Calculated properties

According to PBEsol, BeZnTeSe [#9] has a bulk modulus K of 63 GPa.